Computed values

| formula | space group | functional | remark | energy of mixing ΔE$_{mix}$ (reference states: CsSnBr$_{3}$ and CsSnCl$_{3}$, both in space group Pnma) [meV per atom] |
|---|---|---|---|---|
| Sn$_{4}$Cs$_{4}$Br$_{5}$Cl$_{7}$ | #6 | PET-OMAD-S+D3(BJ) (machine-learned potential) | doubtful: the cell and its end members may not have kept one structure | 5.458 |